Computed values

[rev-vdW-DF2] SiH2CH3 adsorbed on the Cl-precovered (8.5 nm⁻²), Co/Si-terminated CoSi(100) surface, slab area 1.17 × 10⁻¹⁴ cm² per cell (remark: the surface itself rearranges; the layer rearranges into a higher form than its reference, and a lower one may exist): shortest bond from adsorbate Si to surface Co = 2.31 Å, shortest bond from adsorbate Si to surface Si = 2.77 Å, shortest bond from adsorbate H to surface Co = 1.57 Å, longest C-H bond length within the adsorbate = 1.10 Å, C-Si bond length within the adsorbate = 1.89 Å, longest Si-H bond length within the adsorbate = 1.70 Å